Calculated properties

| formula | space group | functional | bulk modulus [GPa] |
|---|---|---|---|
| Sc$_{4}$CS$_{3}$ | No. 65 | PET-OMAD-S (machine-learned potential) | 107 |